[r²SCAN] diffusion of the pair of substitutional Cl and a vacancy on N sites along the (11-22) twin boundary in WC-type TaN (remark: not checked against measurements; not relaxed in its magnetic state): E_seg relative to the same defect in bulk TaN (negative = bound) = -5.20 eV